r2SCAN meta-GGA gives monoclinic BiGa₂Al(BO₃)₄ (C2) an elastic constant C11 of 258 GPa, an elastic constant C12 of 179 GPa, an elastic constant C13 of 144 GPa, an elastic constant C22 of 379 GPa, an elastic constant C23 of 139 GPa and an elastic constant C33 of 282 GPa.
r2SCAN meta-GGA predicts that Zn3In2O6 (R3m) has an elastic constant C11 of 234 GPa, an elastic constant C12 of 154 GPa, an elastic constant C13 of 95.6 GPa, an elastic constant C33 of 216 GPa, an elastic constant C44 of 47.3 GPa and an elastic constant C14 of -5.9 GPa.
r2SCAN meta-GGA gives monoclinic SrAg₂GeSe₂S₂ (C2) an elastic constant C46 of 0.5 GPa.
r2SCAN meta-GGA predicts that monoclinic NaYMgWO₆ (P2₁) has an elastic constant C44 of 81.6 GPa, an elastic constant C55 of 79.9 GPa, an elastic constant C66 of 79.4 GPa, an elastic constant C15 of 3.6 GPa, an elastic constant C25 of -1.3 GPa and an elastic constant C35 of 7.5 GPa.